First-principles data

Cu10Zn4FeGe5S20 in C2 | r2SCAN | gap slope with pressure -5.9 meV/GPa | calculated gap slope with log volume 0.49 eV | log moment slope with log volume 0.12 | hydrostatic bulk modulus 83.3 GPa
CuCd2TeO6 in C2/m | r2SCAN | formation energy -1.14 eV per atom
Cl2 Cr1 F2 In2 in P-1 | r2SCAN+U+rVV10 | formation energy -1.67 eV per atom
C14H28N2O4 in P-1 | r2SCAN+rVV10 | electrons per atom (filled shells, C 2p) 2.9 | band centre from the valence band top (filled shells, C 2p) -4.24 eV | electrons per atom (filled shells, H 1s) 0.7 | band centre from the valence band top (filled shells, H 1s) -4.87 eV | electrons per atom (filled shells, O 2p) 4.7 | band centre from the valence band top (filled shells, O 2p) -2.25 eV
Cs3 Pu2 Se6 Th1 in C2/m | r2SCAN+rVV10 | magnetisation 0.31 T | spin polarisation at Fermi level 100 %
As1 Cu1 S4 Sn1 in Imma | HSE06 | calculated least direct gap 1.31 eV | calculated band gap with spin-orbit coupling 0.66 eV | calculated least direct gap with spin-orbit coupling 1.31 eV
Fe2 I8 Rb3 in P1 | r2SCAN+U+rVV10 | electron effective mass 5.00 electron masses
Mn2ScO5 in Pbam | r2SCAN+U | distance to the next valence band of its spin 0.32 eV